Simulation summary

[LAK on r2SCAN geometries] a-InGaZnO4 (low density, 5.24 g/cc), O atom (neighbours Ga at 1.82 Å (which has 4 O), Zn at 1.99 Å (3 O), In at 2.11 Å (5 O); 3.1 Å from the defect) at an O vacancy with one H 2.5 Å away (charge 0; as H on metal; the missing O was bonded to 1 Ga and 2 Zn; the metals nearest to the vacant site are Ga at 1.7 Å, Zn at 1.8 Å, Zn at 2.2 Å, Ga at 3.5 Å and Zn at 3.6 Å) (remark: not checked against measurements; a learned potential made the glass; this form is never the stable one in HSE06): A_iso(¹⁷O) = -49.8 MHz, smallest-magnitude principal value of the ¹⁷O hyperfine tensor = -40.7 MHz, ¹⁷O hyperfine tensor eigenvalue of second-largest magnitude = -41.0 MHz, ¹⁷O hyperfine tensor eigenvalue of greatest magnitude = -67.6 MHz
[LAK on r2SCAN geometries] amorphous Ga-Zn oxide (Ga:Zn = 1:5), O atom (neighbours Ga at 1.83 Å (which has 3 O), Zn at 1.99 Å (4 O), Zn at 2.20 Å (5 O), Zn at 2.21 Å (5 O); 2.95 Å from the defect) at an O vacancy with one H 3.4 Å away (charge 0; as H on metal; the missing O was bonded to 1 Ga and 3 Zn; the metals nearest to the vacant site are Ga at 1.6 Å, Zn at 1.9 Å, Zn at 2.4 Å, Zn at 2.5 Å and Zn at 3.3 Å) (remark: not checked against measurements; a learned potential made the glass; the structure isn't a minimum in HSE06; this form is never the stable one in HSE06): A_iso(¹⁷O) = -41.9 MHz, smallest-magnitude principal value of the ¹⁷O hyperfine tensor = -29.0 MHz, ¹⁷O hyperfine tensor eigenvalue of second-largest magnitude = -29.3 MHz, ¹⁷O hyperfine tensor eigenvalue of greatest magnitude = -67.5 MHz